Simulation summary

formula & case & theory & Rh 3d5/2 XPS peak position on a Fermi-referenced binding-energy scale calibrated with one measured line [eV] & rhodium 3d5/2 core-electron binding energy shift (ΔCEBE) from the same level in the substrate [eV] & initial-state contribution to the Rh 3d5/2 core-level shift relative to the substrate peak [eV] & ΔBE_final(Rh 3d5/2) vs. substrate peak [eV] \\
\hline
bare Rh(111) & surface Rh atom (bonded to 9 Rh, and to S of the adsorbate; 0.1 Å above the adsorbate-free surface's top heavy atom; one of 2 alike) beside intact adsorbed SO2, coverage 1.01 per nm² & r2SCAN ΔSCF on r2SCAN+rVV10 geometries & 307.08 & -0.14 & -0.39 & 0.25 \\